First-principles data

Within r2SCAN, a Ga atom (bonded to 4 O; 3.72 Å from the defect) at an O vacancy (charge +2; the missing O was bonded to 2 In and 2 Zn; nearest metals In at 2.4 Å, Zn at 2.4 Å, Zn at 2.5 Å, In at 2.7 Å and Ga at 3.4 Å) in amorphous InGaZnO4 of low density (5.24 g/cm³) (remark: such values missed their lab check; a learned potential made the glass) is found to have a gallium-71 quadrupolar coupling C_Q of 22.5 MHz and a η (EFG) of 0.59. SiH4 on the Si(100)-(2×1):F surface, one F on every dimer atom (coverage 0.85 × 10¹⁴ cm⁻², molecular state) was studied in RPA@PBEsol//r2SCAN+rVV10 (remark: not checked against measurements), where its energy of adsorption, negative when adsorption is favorable equals -0.16 eV. Within scalar-relativistic ωB97M-V, the Al–W pair (neutral atoms, isolated) (lowest electronic state found, head-on collision, vs. center-of-mass energy) (remark: not checked against measurements; lacks spin-orbit coupling, which matters here) is found to have a r_min(E = 1 eV) of 1.945 Å, a r_min(E = 3 eV) of 1.805 Å, a r_min(E = 10 eV) of 1.566 Å, a r_min(E = 30 eV) of 1.306 Å and a r_min(E = 100 eV) of 1.032 Å. Within r2SCAN + Boltzmann transport with a constant relaxation time, MgAu2Ga [P63/mmc] (r2SCAN-relaxed structure) (remark: this method missed its lab check on Hall coefficients for a constant mean free path; so anisotropic that a polycrystal's value can lie far from the mean) is found to have an ordinary Hall coefficient for B ∥ a and ω_cτ ≪ 1 at 295 K (R_H < 0 for electrons) of 3.06 ×10⁻¹⁰ m³/C, an ordinary weak-field Hall coefficient at 295 K with the field along the c axis (negative for electron-like carriers) of 0.077 ×10⁻¹⁰ m³/C and a direction-averaged initial slope dρ_H/dB of the ordinary Hall resistivity at 295 K (negative if electron-like) of 2.06 ×10⁻¹⁰ m³/C. Within r2SCAN+rVV10 on rescaled rev-vdW-DF2 geometries, subsurface O interstitial at the Al-terminated RuAl(100) surface (O areal density 1.4 nm⁻², energetically preferred site in the top 2.15 Å of the solid) (remark: the same calculation in rev-vdW-DF2 missed its lab check on pure metals) is found to have an O absorption energy relative to H2O(g) − H2(g) (negative if exothermic) of 2.63 eV and an E_rel with respect to O_ads of 3.78 eV. Within r2SCAN+rVV10, the ligand transfer F* + HCl → Cl* + HF, which hands Cl to a top Al atom (originally bonded to 6 F) on α-AlF3(01-12) at the hexacoordinated surface site (lateral cell area of 1.92 nm²) (remark: the saddle may be that of another motion) is found to have a q_TS(Al) of the reacting atom (Bader) of 2.66 e, a q_TS(F) of the reacting atom (Bader) of -0.88 e, a q_TS(H) of the reacting atom (Bader) of 0.32 e and a q_TS(Cl) of the reacting atom (Bader) of -0.29 e. The point defect Mn_i in MgO was studied in DD-RSH-CAM, where its distance between Mn and its nearest neighbor O in the +3 charge state equals 1.84 Å, its distance between Mn and its nearest neighbor O in the +2 charge state equals 1.84 Å, its distance between Mn and its nearest neighbor O in the +1 charge state equals 1.84 Å and its distance between Mn and its nearest neighbor O in the 0 charge state equals 1.84 Å. A surface Ti atom (bonded to 5 N, and to F of the adsorbate; 0.1 Å below the adsorbate-free surface's top heavy atom) beside reacted hexafluorobutadiene (split into C4F5 (on Ti) and F (on Ti)) on pristine TiN(100) (adsorbed at a surface density of 0.86 × 10¹⁴ per cm²) was studied in RPBE ΔSCF on r2SCAN+rVV10 geometries (remark: its lab check passed, but had no case like this; other products may be lower), where its ΔBE(Ti 2p3/2) vs. the substrate peak equals 0.18 eV. Within ωB97X-D3(BJ), gaseous SnCl(OMe)⁺ (doublet, cation of: chloro(methoxo)tin) is found to have a distance between the tin and chlorine atoms of 2.290 Å, a distance between the tin and oxygen atoms of 2.295 Å and a Cl-Sn-O bond angle of 87 degrees. Within HSE06 on r2SCAN geometries, a Zn atom (bonded to 4 O; 3.66 Å from the defect) at an O vacancy (charge +2; the missing O was bonded to 1 In, 1 Ga and 2 Zn; nearest metals Zn at 1.9 Å, Ga at 2.0 Å, In at 2.0 Å, Zn at 2.7 Å and Zn at 3.7 Å) in amorphous indium gallium zinc oxide with an atomic ratio of In:Ga:Zn = 2:1:1 (remark: such values missed their lab check; a learned potential made the glass; includes a lasting rearrangement of the glass) is found to have a nuclear quadrupole coupling constant C_Q of ⁶⁷Zn of 32.2 MHz. the transition state in the aqueous oxidation of the Si-H bond of Si(SiH3)(SnH3)(OH)-H (a cluster model of SiGeSn) by H2O2 (3 further explicit waters, etchant at 1 mol/L, one-step oxidation; at this point: Si-O forms, H-O forms, Si-H breaks, O-O breaks and 3 H transfers) was studied in ωB97M-V/SMD//B3LYP-D4 (remark: probably too high, as this functional overestimates saddles with a long O-O bond), where its Wiberg bond order (WBO) of the silicon–hydrogen bond to the leaving group equals 0.56, its central Si atomic charge (IAO) equals 0.66 e, its net atomic charge of the leaving H from IAO population analysis equals -0.02 e and its WBI(Si–O, forming) equals 0.10. A surface Hf atom (bonded to 6 O, and to O of the adsorbate; 1.1 Å below the adsorbate-free surface's top heavy atom) beside the adsorbed product of the step MoO2Cl2 → MoO2Cl* + Cl* on HfO2(-111) (monoclinic, clean surface) (adsorbed at a surface density of 0.76 × 10¹⁴ per cm²) was studied in HSE06 ΔSCF on r2SCAN+rVV10 geometries (remark: its lab check passed, but had no case like this; the product may have lower forms; less sure for a transition metal in a compound), where its ΔBE(Hf 4f7/2) vs. the substrate peak equals -0.10 eV. Within B2GP-PLYP-D3(BJ)//ωB97X-D3(BJ), the gas-phase ion-pair formation e⁻ + TiCpH2 → TiH2⁺ (rearranged) + Cp⁻ + e⁻ (remark: not checked against measurements) is found to have a 0 K thermochemical threshold energy of 9.21 eV. Within HSE06 (partly with r2SCAN force constants) + T-matrix and Boltzmann transport, F on O's site in rutile SnO2 [P42/mnm] (charge +1, no free-carrier scattering, 1e20 defects/cm³, averaged over directions) (remark: the same calculation in r2SCAN missed its lab check on dopants that give free carriers) is found to have a κ_L (300 K, defect mass perturbation only) of 47.6 W/mK. EtSH adsorbed on hydroxylated wurtzite ZnO(10-10), with 3.0 terminal OH, 3.0 bridging OH and 3.0 H2O per nm² (coverage 0.75 per nm², intact) was studied in rev-vdW-DF2//r2SCAN+rVV10 (remark: not checked against measurements; at best metastable, as a reacted form is lower in r2SCAN+rVV10), where its energy of adsorption, negative when adsorption is favorable equals -0.42 eV. Within ωB97M-V/C-PCM//B3LYP-D4, the H2SO4-aided reaction of Si(NH2)3-NHSiH3 (SiN cluster model) with liquid water to break the Si-N bond (3 extra explicit H2O, [preassociated etchant] = 1 M, associative mechanism) (remark: this method missed its lab check; in ωB97M-V/SMD it lies below a neighboring minimum, so is no barrier from that side) is found to have a G(TS2) − G(separated reactants) for H transfer at 25 °C of -70.2 kJ/mol and a ΔG (separated reactants → TS5, H transfer, T = 25 °C) of -107.0 kJ/mol.